When the point defect Ni(Cu) (site 2 of 3) in Y₆CoCu₅ (C2/m) (1 in 10) is calculated with PET-OMat-S (machine-learned potential), the substitution energy is -0.3 eV.
We ran r²SCAN on the point defect Ga(Mg) in MgIn₂SnAs₄ (I-42m) (1 in 4) and found that its substitution energy is 1.2 eV.
We ran HSE on Al substituting for B (site 1 of 6) in B8N3P4As (Pmm2) (1 in 32) and found that its substitution energy is 0.3 eV.
We ran r²SCAN on Pb substituting for Pt in CaPt2O4 (P42/mmc) (1 in 8) and found that its substitution energy is 0.1 eV.
We ran r2SCAN+D3(BJ) on the point defect Nb(Hf) (site 2 of 4) in Hf₄S₅Se₃ (P3m1) (1 in 12) and found that its substitution energy is 2.3 eV.
When the point defect Al(Cd) (site 2 of 2) in Cd₃HgTe₄ (I-42m) (1 in 15) is calculated with DFT-LDA (remark: doubtful: it includes the strain energy of another functional's geometry), the substitution energy is 0.4 eV.
When the point defect Se(S) (next to 3 Cd and 3 Pb) in Pb₂CdS₃ (P-3m1) (1 in 27) is calculated with r²SCAN, the substitution energy is 0.1 eV.
When Pb substituting for Ge (site 3 of 3) in Sr4SiGe3 (Pmm2) (1 in 12) is calculated with PET-OMat-S (machine-learned potential), the substitution energy is 0.4 eV.
When the point defect Ag(Ir) in Mg₄IrZn (I4/m) (1 in 10) is calculated with PET-OMAD-S (machine-learned potential), the substitution energy is 0.8 eV.
When V substituting for Mo in W2MoS4Se2 (P-6m2) (1 in 4) is calculated with GGA-PBEsol (remark: doubtful: it includes the strain energy of another functional's geometry), the substitution energy is 0.1 eV.
We ran SevenNet-l3i5 (machine-learned potential) on the point defect F(O) (next to 2 Cd, 2 Mg and 2 Zn) in MgCdZn₂O₄ (Cmmm) (1 in 16) and found that its substitution energy is -0.4 eV.
When the point defect Si(B) (site 2 of 2) in GaBP₂ (P3m1) (1 in 8) is calculated with PET-OMat-S+D3(BJ) (machine-learned potential), the substitution energy is 0.1 eV.